DFT results

## bare a-HfO2, tricarbonyl(trimethylenemethane)ruthenium adsorbed on a full inhibitor layer of aniline (bound by aniline → C6H6N* + H*; 1.7 per nm²), less one molecule per cell,, simulation cell cross-section 1.19 nm²
transition-state theory on rev-vdW-DF2//r²SCAN+rVV10 results
remark: not checked against measurements; one patch of a glass that a learned potential made; the reference layer relaxed to a lower form; with estimated vibrations
activation energy for molecular desorption from the Arrhenius equation at 250 °C: 0.80 eV
common logarithm of k_des in s⁻¹ for the molecularly adsorbed species leaving intact at 150 °C: 8.4
common logarithm of k_des in s⁻¹ for the molecularly adsorbed species leaving intact at 250 °C: 10.2
common logarithm of k_des in s⁻¹ for the molecularly adsorbed species leaving intact at 350 °C: 11.4